Calculated properties

crystal; symmetry; case; functional; result
monoclinic Pd4Ag5; C2/m; biaxial ε_∥ = -0.75%, (001) plane; LDA; electronic density of states near the Fermi level (within about 0.2 eV) 0.344 states/eV per atom
hexagonal Hf4AuGeC2; P-6m2; biaxial ε_∥ = -1.5%, (0001) plane; PBEsol; "electronic density of states near the Fermi level (within about 0.2 eV) 0.463 states/eV per atom; E_strain 7.426 meV atom⁻¹; avg. in-plane stress (+ = tension) -4.995 GPa"